Calculated properties

HISS predicts that an N vacancy with added H and F near the interface of Al2O3 on GaN(0001) (at a depth of 1.5 Å in GaN, measured from interface 1 between its Ga face (0001) and Al₂O₃) (remark: one site in one model; the defect moves or rebonds away from this site; includes a wider rearrangement of the stack; its depth differs with its charge; not checked against measurements) has a passivation energy relative to free H and F atoms (positive for binding), charge state +2 unchanged of 6.31 eV and a binding energy (positive if bound) relative to a free H atom and a free F atom (Fermi level at mid-gap of GaN) of 6.40 eV.
HSE06 predicts that an O vacancy with added H and F near the interface of SiO2 on the polar faces of 4H-SiC (0.9 Å into the amorphous SiO2 from interface 1, the Si face, (0001), of 4H-SiC against SiO2) (remark: one site in one model; its depth differs with its charge; not checked against measurements) has a passivation energy relative to free H and F atoms (positive for binding), charge state 0 unchanged of 6.81 eV, a binding energy (positive if bound) relative to a free H atom and a free F atom (Fermi level at mid-gap of 4H-SiC) of 6.81 eV and a binding energy (positive if bound) relative to a free H atom and a free F atom (Fermi level at the CBM of 4H-SiC) of 6.81 eV.